Calculated properties

At the HSE06 level, N-site Sb in AlN (charge +1, spin 1/2, about C3v symmetry, nucleus: Al with 4 N at 1.88 to 1.90 Å, 3.56 Å from the atom with the most spin, mean of 6 alike) (remark: the isotropic part lacks core polarization) shows a ²⁷Al isotropic hyperfine coupling constant of -2.33 MHz and a ²⁷Al anisotropic hyperfine constant b (A∥ = a + 2b) of 0.27 MHz.